DFT results

Within harmonic transition-state theory on RPBE//rev-vdW-DF2, the reaction cyclo[C(CH3)CH2CHCHCHCH]* → PhMe* + H* on Mo(110) is found to have a decadic logarithm of the forward rate coefficient in s⁻¹ at 200 °C of 13.0, a decadic logarithm of the forward rate coefficient in s⁻¹ at 300 °C of 13.0, a decadic logarithm of the forward rate coefficient in s⁻¹ at 400 °C of 13.1 and a 300 °C reverse rate constant per site at unit coverages, log10(k/s⁻¹) of 3.7.
Within harmonic transition-state theory on r2SCAN+rVV10//rev-vdW-DF2, the reaction Ru(dmbd)(CO)2* → Ru(dmbd)(CO)* + CO* on Ru(10-11) (dmbd: 2,3-dimethylbutadiene) (remark: the same calculation in rev-vdW-DF2 missed its lab check on barriers) is found to have a decadic logarithm of the forward rate coefficient in s⁻¹ at 200 °C of 9.8, a decadic logarithm of the forward rate coefficient in s⁻¹ at 300 °C of 10.4, a decadic logarithm of the forward rate coefficient in s⁻¹ at 400 °C of 10.9 and a 300 °C reverse rate constant per site at unit coverages, log10(k/s⁻¹) of 4.9.
cyclo[CCCH₂CHCHCHCH₂CH]* + O* → cyclo[CCCH₂CHCHCCH₂CH]* + OH* on Rh(111) was studied in harmonic transition-state theory on rev-vdW-DF2 (remark: this method missed its lab check on barriers), where its log10 of the site-normalized forward rate constant in s⁻¹ at unit coverages, 200 °C equals -0.7, its log10 of the site-normalized forward rate constant in s⁻¹ at unit coverages, 300 °C equals 1.7, its log10 of the site-normalized forward rate constant in s⁻¹ at unit coverages, 400 °C equals 3.4 and its 300 °C reverse rate constant per site at unit coverages, log10(k/s⁻¹) equals 2.8.
the reaction acac* + O* → CH3C(O)CC(CH3)O* + OH* on Ir(211) (acac: acetylacetonate) was studied in harmonic transition-state theory on RPBE//rev-vdW-DF2 (remark: a much lower path may exist), where its log10 of the site-normalized forward rate constant in s⁻¹ at unit coverages, 200 °C equals -10.5, its log10 of the site-normalized forward rate constant in s⁻¹ at unit coverages, 300 °C equals -6.5, its log10 of the site-normalized forward rate constant in s⁻¹ at unit coverages, 400 °C equals -3.6 and its 300 °C reverse rate constant per site at unit coverages, log10(k/s⁻¹) equals -8.4.